{"formula": "homogeneous gas-phase protolytic reaction between SiH2Cl2 and HN(CH3)2 producing SiHCl2N(CH3)2 and H2", "xc": "ωB97M-V//ωB97X-D3(BJ)", "Eckart tunneling correction factor for the highest transition state at 100 °C": 6.8, "Eckart tunneling correction factor for the highest transition state at 200 °C": 2.8, "Eckart tunneling correction factor for the highest transition state at 300 °C": 1.9, "Eckart tunneling correction factor for the highest transition state at 400 °C": 1.6}
{"formula": "B-Ta2O5", "case": "silicon at an interstitial site", "xc": "r2SCAN with HSE06 band edges", "remark": "a lower state may be missing; a further charge may be stable", "highest thermodynamically stable charge state [e]": 4, "lowest stable charge state [e]": 2}
{"formula": "atomic F adsorbed on TiN(111), with a full layer of NH in the places of the next N", "case": "coverage 1.08 per nm²", "xc": "RPBE", "remark": "an idealized termination; a bond of the surface opens", "shortest interfacial F-Ti bond, adsorbate F to substrate Ti [Å]": 1.81}
{"formula": "amorphous Ga-Zn-O with Ga:Zn = 1:1", "case": "Zn atom (bonded to 4 O and 1 H; to 4 O without the defect; 1.63 Å from the defect) at an O vacancy holding one H (charge +1; as H on metal; the missing O was bonded to 1 Ga and 3 Zn; nearest metals Zn at 1.7 Å, Zn at 1.8 Å, Zn at 2.6 Å, Ga at 3.2 Å and Ga at 3.2 Å)", "xc": "LAK on r2SCAN geometries", "remark": "such values missed their lab check; a learned potential made the glass; includes a lasting rearrangement of the glass", "C_Q (e²qQ/h) of ⁶⁷Zn [MHz]": 10.7}
{"formula": "amorphous InGaZnO_x (In/Ga/Zn molar ratio 5/1/3)", "case": "O atom (neighbours Zn at 1.98 Å (which has 5 O), Zn at 2.06 Å (4 O), In at 2.13 Å (5 O), In at 2.17 Å (6 O)), non-defective cell, melt-quench realization 1, spectrum broadened by 1 eV, photon energies calibrated using the experimental ZnO peak", "xc": "r2SCAN with half a core hole", "remark": "not checked against measurements; a learned potential made the glass", "X-ray absorption cross-section σ at O K-edge peak 1 of 3 [Mb]": 1.08, "O K-edge absorption cross section at the 2nd of 3 peaks [Mb]": 1.22, "O K-edge XANES peak cross-section (peak 3 of 3) [Mb]": 0.77}
{"formula": "Ga2O3", "sg": "C2/m", "case": "β-Ga₂O₃ prototype, setting b < c < a, β = 104°, shear in the (001)[010] slip system, other σ_ij = 0", "xc": "r2SCAN", "strain perpendicular to the slip plane at a shear strain of 1.4% [%]": 0.0, "strain perpendicular to the slip plane at a shear strain of 3.5% [%]": 0.0, "strain perpendicular to the slip plane at a shear strain of 7% [%]": -0.1, "strain perpendicular to the slip plane at a shear strain of 8.8% [%]": -0.2, "strain perpendicular to the slip plane at a shear strain of 9.4% [%]": -0.2, "strain perpendicular to the slip plane at a shear strain of 10.5% [%]": -0.2}
{"formula": "tBuNH2 adsorbed on amorphous SiO2 with 4.1 OH per nm²", "case": "coverage 0.69 per nm², reacted: C4H12N (with H from the surface, unbound)", "xc": "RPBE-D3//r2SCAN+rVV10", "remark": "the same calculation in r2SCAN+rVV10 missed its lab check; one small patch, and a learned potential made the glass; the surface is metastable, as it has a lower form; other products may be lower", "adsorption energy with surface reaction, referenced to the gas-phase molecule (exothermic negative) [eV]": -1.29}
{"formula": "substitutional C atom in the top layer of Rh(111)", "case": "C shifts off the site during geometry optimization", "xc": "rev-vdW-DF2", "remark": "metastable, as the impurity lies lower away from the site", "h_C above the clean-surface top atomic plane [Å]": -0.90, "C displacement from the ideal lattice site [Å]": 1.79, "C–Rh nearest-neighbour distance [Å]": 1.95, "Bader charge on C [e]": -0.45, "largest shift in a host atom's position [Å]": 0.16}
{"formula": "splitting of surface-bound AlI into adsorbed aluminum and iodine atoms on Mo(110)", "xc": "rev-vdW-DF2", "remark": "this method puts whole depositions too far uphill", "energy of reaction with all species adsorbed separately [eV]": -0.47}
{"formula": "amorphous InGaZnO_x (In/Ga/Zn molar ratio 2/1/2)", "case": "O atom (bonded to 1 In and 3 Ga; 2.86 Å from the defect) at an O vacancy holding one H (charge +1; as H on metal; the missing O was bonded to 1 In, 1 Ga and 1 Zn; nearest metals Ga at 1.8 Å, Zn at 1.9 Å, In at 2.2 Å, In at 3.5 Å and Ga at 3.5 Å)", "xc": "HSE06 on r2SCAN geometries", "remark": "such values missed their lab check; a learned potential made the glass", "oxygen-17 quadrupolar coupling C_Q [MHz]": -1.59}
{"formula": "gas-phase electron-impact dissociative ionization InHCl + e⁻ → H⁺ + InCl + 2e⁻", "xc": "ωB97M-V//ωB97X-D3(BJ)", "remark": "not checked against measurements", "thermodynamic threshold energy at 0 K [eV]": 14.26}
{"formula": "Ir", "sg": "Fm-3m", "case": "Cu_Ir + C_i defect complex, periodic simulation cell of 108 sites", "xc": "PBEsol on rescaled r2SCAN geometries", "remark": "not checked against measurements", "binding energy E_b in the most energetically favorable arrangement identified (positive values indicate attraction) [eV]": 0.389}
{"formula": "amorphous In-Ga-O with In:Ga = 1:2", "case": "O atom (bonded to 2 In and 1 Ga; to 2 In and 2 Ga without the defect; 3.83 Å from the defect) at an O vacancy holding one H (charge +1; as H on metal; the missing O was bonded to 2 In and 1 Ga; nearest metals Ga at 1.9 Å, In at 2.2 Å, In at 2.4 Å, Ga at 3.0 Å and Ga at 3.4 Å)", "xc": "HSE06 on r2SCAN geometries", "remark": "such values missed their lab check; a learned potential made the glass", "oxygen-17 quadrupolar coupling C_Q [MHz]": 4.18}
{"formula": "β-Si3N4", "sg": "P63/m", "case": "Pb on Si's site, net spin 0 μB at charge 0 and 1 μB at charge -1", "xc": "HISS", "remark": "one charge is never the lowest (negative U); such barriers missed their lab check, and real ones can be far lower", "classical barrier to electron trapping by the defect in charge state 0, from configuration-coordinate curves [eV]": 0.24, "Marcus electron-capture barrier, q = 0 [eV]": 0.19}
{"formula": "GaN", "case": "cobalt incorporated on the gallium sublattice, q = -1, S = 3/2, n_def = 1×10²⁰ cm⁻³, without phonon–carrier scattering, orientational average", "xc": "r2SCAN + T-matrix and Boltzmann transport", "remark": "this method missed its lab check on dopants that give free carriers; the defect's scattering is probably a little low; leaves out scattering by the defect's spin or reorientation", "lattice thermal conductivity suppression (1 − κ_L/κ_L,0) at room temperature [%]": 21, "defect-induced thermal resistivity at room temperature [m K/kW]": 1.1}
{"formula": "aqueous Si-O scission with H3PO4 as the etching species (Si(OH)2F-OSi(OH)3 cluster for SiO2)", "case": "associative pathway, 3 additional explicit waters, etchant concentration 1 mol/L", "xc": "LC-ωPBE-D3(BJ)/SMD//B3LYP-D4", "remark": "this method missed its lab check", "effective activation Gibbs energy at 25 °C (maximum rise above the lowest preceding minimum, reactants included) [kJ/mol]": 55.7, "log10 of the Eyring rate constant per bond (s⁻¹) at 25 °C and 1 M etchant": 3.0}